r2SCAN+rVV10 predicts that the band of the torsion of NH3 bonded to Ga (one mode per cell) on GaN(0001) surface with 75% of the surface Ga sites terminated by NH₂ and 25% by NH₃ (cell area 1.0 nm²) (remark: not checked against measurements; the slab has an unscreened polarization field) has an infrared intensity (per cell, field normal to the surface) of 8.9 km/mol.

GGA-PBEsol gives the band of the Si-N stretch of NH2 bonded to Si (mixed with the motion of the slab's own bonds; one mode per cell) at the reacting site before the step N-H* + SiH3(NiPr2) → N-SiH3* + HNiPr2 on β-Si₃N₄(0001) functionalized with NH₂ at 6.0/nm² and NH at 6.0/nm² (cell area 1.5 nm²) (remark: not checked against measurements) an infrared intensity (per cell, field normal to the surface) of 18 km/mol.

rev-vdW-DF2 predicts that the band of the in-plane vibration of H bonded to three Ru (2 modes per cell) at the reacting site before the step Cl* + H* → HCl (earlier: HCl dissociates at a bond to H) on bare ruthenium (0001) substrate (cell area 1.0 nm²) (remark: not checked against measurements) has an infrared intensity (per cell, field normal to the surface) of 0.1 km/mol.

GGA-PBEsol gives the band of the S-C stretch of CH2 bonded to C and S (mixed with the rock of CH3 bonded to C; skeletal bend at Hf bonded to six O and S; one mode per cell) at the reacting site after the step OH* + EtSH → SEt* + H2O on hydroxylated m-HfO₂(1̄11) with 2.3 terminal and 2.3 bridging OH groups per nm² (cell area 1.3 nm²) (remark: not checked against measurements; the product may have lower forms; rough, from few k-points) an infrared intensity (per cell, summed over both in-plane directions) of 2.0 km/mol.

r2SCAN+rVV10 predicts that the band of the scissor of CH2 bonded to C and Si (one mode per cell) at the reacting site after the step Si-H* + Si(nPr)Cl3 → Si-Si(nPr)Cl2* + HCl on H-terminated Si(100)-(2×1) (one H per dimer atom) (cell area 1.2 nm²) (remark: not checked against measurements; this method's intensities are noisy on Si and Ge, and weak ones by twofold or more; the product may have lower forms) has an infrared intensity (per cell, field normal to the surface) of 2.0 km/mol.

r2SCAN+rVV10 predicts that the band of the O-H stretch of hydrogen-bonded OH bonded to Si (the 3rd highest in wavenumber of 3 such; one mode per cell) at the reacting site after the step O-H* + SiMe2(NMe2)2 → O-SiMe(NMe2)2* + CH4 on a-SiO₂ (4.1 OH/nm²) (cell area 1.5 nm²) (remark: not checked against measurements; one small patch, and a learned potential made the glass; the product may have lower forms) has an infrared intensity (per cell, field normal to the surface) of 490 km/mol.

rev-vdW-DF2 gives the band of the C-H stretch of CH bonded to three C (one mode per cell) at the reacting site before the step C-H* + HfCl4 → C-HfCl3* + HCl on diamond(111) with each topmost C atom bonded to one H atom (cell area 0.9 nm²) (remark: not checked against measurements) an infrared intensity (per cell, field normal to the surface) of 13 km/mol.

rev-vdW-DF2 gives the band of the bend of H bonded to Ge and Si (the lower in wavenumber of 2 such; one mode per cell) at the reacting site after the step SiH3* → SiH* + H2(g) (at two bonded surface atoms (Ge-SiH3 and Ge-H)) on Ge(110) surface with all other sites capped by H (cell area 1.4 nm²) (remark: not checked against measurements; the product may have lower forms) an infrared intensity (per cell, field normal to the surface) of 0.1 km/mol.